{"compound": "NdAuPb", "space_group": "P63/mmc", "method": "DFT-PBEsol", "formation enthalpy [eV per atom]": -0.6}
{"compound": "Sc2InGaO6", "space_group": "Cm", "system": "+2.4% biaxial strain in the (001) plane", "method": "mBJ", "calculated minimum direct band gap [eV]": 5.216}